Formula  System  Functional  Remark  Harmonic frequency [cm⁻¹]
amorphous SiO2 with 4.1 OH per nm²  gain peak (mostly the bend of OH bonded to Hf and Si) in the infrared difference spectrum (after less before, reacting groups only, field normal to the surface, 20 cm-1 line width) of the step O-H* + HfCl4 → O-HfCl3* + HCl, 1.5 nm² cell  r2SCAN+rVV10  such values missed their lab check in r2SCAN+rVV10; one small patch, and a learned potential made the glass; the product may have lower forms  1206